r2SCAN run on monoclinic Co4Zr5 (C2/m) finished: average Bader volume of Zr = 15.6 Å^3, average Bader volume of Co = 18.9 Å^3
r2SCAN run on monoclinic Ni5Sr2B4 (C2/m) finished: average Bader volume of Sr = 16.7 Å^3, average Bader volume of Ni = 13.8 Å^3, average Bader volume of B = 9.3 Å^3